Task: estimate the r²SCAN+U result for Ac$_{3}$ZnFe$_{2}$O$_{9}$ [P$\bar{3}$m1].
Answer: states at Fermi level with spin-orbit coupling 0.11 per eV per atom

Task: estimate the r²SCAN+rVV10 result for SrAu2Te2 [P-3m1].
Answer: states at Fermi level with spin-orbit coupling 0.04 per eV per atom

Q: What does r²SCAN+U+rVV10 give for CuMn$_{3}$I$_{8}$ [C2/m]?
A: The states at Fermi level with spin-orbit coupling is 0.26 per eV per atom.

Task: estimate the r2SCAN meta-GGA result for Au5AlBi [P4/mmm].
Answer: states at Fermi level with spin-orbit coupling 0.35 per eV per atom

Q: What does r2SCAN meta-GGA give for SrPt$_{5}$Ga$_{3}$ [Cmcm]?
A: The states at Fermi level with spin-orbit coupling is 0.34 per eV per atom.

Q: What does r2SCAN meta-GGA give for Ba2Pt3 [Cmce]?
A: The states at Fermi level with spin-orbit coupling is 0.26 per eV per atom.

Task: estimate the r2SCAN meta-GGA result for Pd$_{6}$GaSn$_{2}$ [P$\bar{6}$2m].
Answer: states at Fermi level with spin-orbit coupling 0.33 per eV per atom

Q: What does r2SCAN meta-GGA give for TaRhIrGa [I$\bar{4}$m2]?
A: The states at Fermi level with spin-orbit coupling is 0.16 per eV per atom.